First-principles data

When intermetallic PrCoGa (Pnma, orthorhombic) is calculated with PBE, the ΔH_f is -0.4 eV atom⁻¹. When yttrium aluminum silicide (YAlSi) (Cmcm, orthorhombic) is calculated with vdW-DF-C09, the DOS within ~0.2 eV of E_F is 0.279 states/eV per atom. When intermetallic TiTa3Mo4 (Cmm2, orthorhombic) is calculated with PBEsol, the DOS within ~0.2 eV of E_F is 0.911 states/eV per atom. We ran r²SCAN on hafnium tantalum molybdenum carbide (HfTaMoC3) (P-3m1, trigonal) (under 10 GPa) and found that its DOS within ~0.4 eV of E_F is 0.323 states/eV per atom. We ran PBE on B2 LiAu (+3.6% [001]/[110] shear strain) and found that its DOS within ~0.2 eV of E_F is 0.235 states/eV per atom, its mean magnitude of the group velocity on the Fermi surface is 11.15 10⁵ m/s, its E_strained − E_unstrained is 2.419 meV/atom and its shear component of the stress tensor is 1.426 GPa. We ran HSE06 on HfSiO4 (Cmmm, orthorhombic) and found that its theoretical energy gap is 3.6 eV. Experimentally, HfSiO4 (amorphous) has a band gap of 6.0 eV. We ran r²SCAN on In5P3Sb2 (I-4m2) and found that its c33 is 80.75 GPa, its c44 is 35.56 GPa, its ν (Hill average) is 0.286, its Vickers hardness H_V from an empirical formula is 4.232 GPa, its longitudinal sound speed in the polycrystalline material is 4.256 km/s and its transverse wave speed c_T in a polycrystalline solid is 2.330 km/s. When zirconium tin oxide (ZrSnO4) (Cmmm, orthorhombic) ((010) biaxial strain, ε_∥ = -3%, ε_⊥ = 0) is calculated with MACE-MPA-0 (machine-learned potential) (remark: without LO-TO splitting), the maximum zone-center phonon frequency (no LO-TO splitting) is 785 1/cm. When copper oxide (CuO) (P4/nmm, tetragonal) is calculated with LDA, the DOS within ~0.4 eV of E_F is 0.463 states/eV per atom. We ran GW (G0W0 from PBE) on scandium indium nitride (ScInN2) (P3m1, trigonal) (-3% (0001) biaxial strain) and found that its theoretical energy gap is 2.2 eV. We ran PBE0@PBE on Al3P2As (P3m1) (+2.4% biaxial strain in the (0001) plane) and found that its theoretical energy gap is 2.7 eV. We ran PW91 on zirconium tungsten titanium silicide (ZrWTi2Si4) (Pmm2, orthorhombic) (remark: doubtful: it includes the strain energy of another functional's geometry) and found that its ΔH_f is -0.3 eV atom⁻¹.